DFT results

Fe2ZrSn2 in I4/mmm by AM05 (remark: doubtful: it includes the strain energy of another functional's geometry) => E_form 0.0 eV/atom
TaW6Ru in P4/mmm by BLYP => calculated band-gap energy 0.0 eV
PtVGeSi in P4mm by r2SCAN meta-GGA => mass per unit volume 9.934 g/cm3, mean nearest-neighbour (NN) spacing 2.521 angstrom, a-axis lattice constant 3.331 angstrom, length of lattice vector c 5.223 angstrom, ⟨dNN⟩ (V site, 6-fold coordination) 2.554 angstrom
Sc5S6 in C2/m by PET-OMat-S (machine-learned potential) => B0 80 GPa
HfZn3AlGa2 in C2/c by PET-MAD-S 1.6 (machine-learned potential) => B0 86 GPa
HgGa2SSe3 in P1 by PET-OMat-S+D3(BJ) (machine-learned potential) (remark: without LO-TO splitting) => maximum zone-center phonon frequency (no LO-TO splitting) 327 1/cm
Sb4SSeTe4 in Cm by r2SCAN+D3(BJ) => mh* (harmonic average over directions) 0.269 m_e
LiIrNiGa in F-43m, on the lattice of MgIrNiGa by r2SCAN meta-GGA => magnetic moment per atom 0.0 μ_B/atom
tetraiodomethane in Cmc21 by HSE06+D3 => cell volume per atom 44 Å3/atom
TlAlPAs in Pmm2, on the lattice of InAlPAs by GW (G0W0 from HSE06) => calculated lowest direct bandgap 1.030 eV
AuInO2 in P63/mmc, on the lattice of AuBiO2 by WC => density of states N(E) averaged over approximately EF ± 0.2 eV 0.352 states/eV per atom
Pb2Sn4Se5Te in P3m1 by r2SCAN meta-GGA => E_form -0.5 eV/atom